First-principles data

Task: estimate the r2SCAN+rVV10 result for the reaction Si-H + H2O → Si-OH + H2 of one molecule with one Si-H bond in hydrogenated amorphous silicon-carbon alloy (a-SiC:H) with 42 at.% H (model composition Si40C44H60) (at one 1.49 Å bond picked for a low transition state, with the attacked Si bonded to H at 1.49, C at 1.85, C at 1.93 and C at 1.97 Å, and the leaving H to 1 Si, at the transition state) (remark: the glass is a bond-switching model).
Answer: imaginary frequency ωi of the unstable mode in an otherwise rigid glass 1100 cm^-1, leaving-group distance d(Si–H_lg) at the attacked Si 1.76 angstrom, distance from the molecule-derived O to the attacked Si site 1.94 angstrom, distance between the attacking molecule's oxygen and the transferring hydrogen 1.20 angstrom and distance between the leaving H and the transferred H 1.03 angstrom